{"formula": "third intermediate in the aqueous cleavage of the Si-N bond of SiF3-N(SiH3)2 (a cluster model of silicon nitride) by water (helped by ethylenediamine)", "case": "3 further explicit waters, etchant at 1 mol/L, associative path; at this point: adduct", "xc": "ωB97M-V/SMD//B3LYP-D4", "WBI of the Si–N bond to the leaving group": 0.55, "IAO-derived charge of the silicon center [e]": 1.88, "net atomic charge of the leaving N from IAO population analysis [e]": -1.33}
{"formula": "D022 Al3Nb", "sg": "I4/mmm", "case": "D022 structure", "xc": "r2SCAN + spin-orbit coupling + Boltzmann transport", "remark": "the same calculation in r2SCAN missed its lab check", "a-axis phonon-limited resistivity at 295 K [μΩ-cm]": 26.1, "c-axis phonon-limited resistivity at 295 K [μΩ-cm]": 24.4, "ρph,avg at 295 K (average over directions) [μΩ-cm]": 25.5}
{"formula": "CCHO* dissociation to CCO* + H* at the (321) surface of molybdenum", "xc": "r2SCAN+rVV10//rev-vdW-DF2", "remark": "the same calculation in rev-vdW-DF2 missed its lab check", "forward barrier Ea,fwd, referenced to the adsorbed reactant [eV]": 0.86}
{"formula": "aluminum nitride", "case": "Ar_{i} center", "xc": "r2SCAN with HSE06 band edges", "remark": "the carriers may be the host's own; a lower state may be missing", "highest stable charge q [e]": 2, "lower end of the stable charge-state range [e]": 0.00}
{"formula": "isolated tungsten adatom on an unsupported 2H-WTe2 monolayer", "xc": "dielectric-dependent range-separated hybrid r2SCAN", "remark": "the same atoms are lower as another defect; such values missed their lab check", "transition level ε(1+/0) measured from the VBM [eV]": 0.48, "transition level ε(1+/0) measured down from the CBM [eV]": 1.42, "(+1/0) charge transition level relative to the vacuum level [eV]": -4.72}
{"formula": "disilicon dinitride oxide", "sg": "Cmc21", "case": "nearest-neighbor F_{O}–Va_{N} pair, charge -1, spin 1/2, about C1 symmetry, nucleus: Si with 1 O at 1.63 Å and 3 N at 1.72 to 1.73 Å, 2.99 Å from the atom with the most spin", "xc": "r2SCAN on HSE06 geometries", "spin-up minus spin-down electron count in the atom's Voronoi cell [electrons]": 0.013}
{"formula": "adsorbate-free Si0.5Ge0.5(100) with p(2×2) dimer buckling", "case": "recoil ejection of Ge from the surface, kick along the outward normal to the Ge atom, which has 1 Ge-Ge and 2 Ge-Si bonds to the surface and lies 0.01 Å below the highest atom, 1.22 nm² cell at 0 K, one trajectory after a recoil of 7.778 eV", "xc": "r2SCAN molecular dynamics", "PE gain (t = 130.33 fs) [eV]": 6.07, "PE gain (t = 170.08 fs) [eV]": 6.36}
{"formula": "vapor-phase CH3OH addition to MoO2Cl2 producing MoO(CH3O)(OH)Cl2", "xc": "transition-state theory with Eckart tunneling on ωB97M-V//ωB97X-D3(BJ)", "remark": "not checked against measurements; may be far slower at low pressure", "log10(k∞/cm³ molecule⁻¹ s⁻¹) at 100 °C": -23.8, "log10(k∞/cm³ molecule⁻¹ s⁻¹) at 200 °C": -21.9, "log10(k∞/cm³ molecule⁻¹ s⁻¹) at 300 °C": -20.7, "log10(k∞/cm³ molecule⁻¹ s⁻¹) at 400 °C": -19.7}
{"formula": "SrTiO3 crystallized in a perovskite lattice", "case": "(110) film clamped to the lattice of BaSnO3, space group Cc, pseudocubic axes a ≤ b, single domain at 0 K and fixed strain", "xc": "DFT-PBEsol", "remark": "the same calculation in r2SCAN+rVV10 missed its lab check; the cell is polar, so this may be a frozen ferroelectric's response; omits the quantum motion that keeps real SrTiO3 non-polar", "isotropic average of the static dielectric tensor": 41.3, "static relative permittivity along the film normal": 38.2, "static dielectric constant ε0 in the a direction": 44.3, "static dielectric tensor component εbb": 44.3, "c-axis static dielectric constant": 35.3}
{"formula": "gaseous Ta(OH)", "case": "name: hydroxotantalum", "xc": "ωB97M-V//ωB97X-D3(BJ)", "remark": "not checked against measurements; a ground state's spin is unsure", "adiabatic IP [eV]": 6.95}
{"formula": "the reaction 13/15 Al3Ta(s) + TaCl5(g) → 14/15 Ta2Al(s) + 5/6 [AlCl3]2(g)", "xc": "RPBE//rev-vdW-DF2", "remark": "this method missed its lab check, putting depositions too far uphill", "reaction energy without zero-point or thermal corrections [eV]": -1.46, "Gibbs free energy change at 200 °C for gaseous reactants and products each at 1 bar [eV]": -1.38, "Gibbs free energy change at 300 °C for gaseous reactants and products each at 1 bar [eV]": -1.37, "Gibbs free energy change at 400 °C for gaseous reactants and products each at 1 bar [eV]": -1.36}
{"formula": "a-InGaZnO (In:Ga:Zn = 1:1:2)", "case": "In atom (bonded to 5 O; 2.84 Å from the defect) at interstitial H (charge +1; as a hydroxyl; nearest metals Ga at 2.4 Å, Ga at 2.6 Å, In at 2.8 Å, Zn at 3.1 Å and In at 3.3 Å)", "xc": "DFT-r2SCAN", "remark": "not checked against measurements; a learned potential made the glass; without the cell's charged background, about 0.2 eV higher per unit of positive charge; with the core hole its sign may differ", "initial-state In 1s core-level shift (CLS) from the mean In binding energy in the defect-free film [eV]": 0.32, "initial-state indium 1s core-electron binding energy minus that of the same atom without the defect [eV]": 0.37}
{"formula": "CH3CH2CH2CH2 adspecies on the Al termination of RuAl(100)", "xc": "rev-vdW-DF2", "d(C_ads–Al_surf), shortest [angstrom]": 2.03, "longest C-C bond length in the adsorbate [angstrom]": 1.53}
{"formula": "underdense amorphous InGaZnO4 of density 5.53 g/cm³", "case": "O atom (bonded to 1 In, 1 Ga and 1 Zn; 2.54 Å from the defect) at an O vacancy (charge +2; the missing O was bonded to 2 In and 1 Ga; nearest metals In at 2.2 Å, Ga at 2.3 Å, In at 2.4 Å, In at 3.3 Å and Ga at 3.6 Å)", "xc": "DFT-r2SCAN", "remark": "not checked against measurements; a learned potential made the glass; without the cell's charged background, about 0.2 eV higher per unit of positive charge; with the core hole its sign may differ", "initial-state O 1s core-level shift (CLS) from the mean O binding energy in the defect-free film [eV]": 0.34, "initial-state oxygen 1s core-electron binding energy minus that of the same atom without the defect [eV]": 0.31}
{"formula": "bare ruthenium(0001)", "case": "reaction Ru(dmbd)(CO)3 → Ru(dmbd)(CO)3* (between the inhibitors; Ru(dmbd)(CO)3 = tricarbonyl(2,3-dimethylbutadiene)ruthenium) at a full inhibitor layer of butanal (bound by butanal → C4H7O* + ½ H2; 3.8 per nm²), less one molecule per cell,, at a gas pressure of 10 Pa, in a 1.57 nm² simulation cell", "xc": "transition-state theory on optB88-vdW//r2SCAN+rVV10", "remark": "not checked against measurements; from a constrained structure, not a true saddle; the inhibitors move aside, over an unknown barrier; the top may be a constrained point on the way into the layer; with estimated vibrations", "log10 of net reaction events per site per second at 150 °C, disregarding competing reactions": -7.3, "log10 of net reaction events per site per second at 250 °C, disregarding competing reactions": -6.4, "log10 of net reaction events per site per second at 350 °C, disregarding competing reactions": -5.8}
{"formula": "an O vacancy near the interface of amorphous HfO2 on amorphous In2O3", "case": "6.5 Å into the amorphous In2O3 from interface 1, total charge 0, reaction: the O vacancy + H2 → 2 H on its cations", "xc": "DFT-HSE06", "remark": "one path at one site in one model; an end point may not be fully relaxed; the path dips below its end; not checked against measurements", "formation energy of the final state from the neutral site and gas-phase H2 [eV]": 0.51}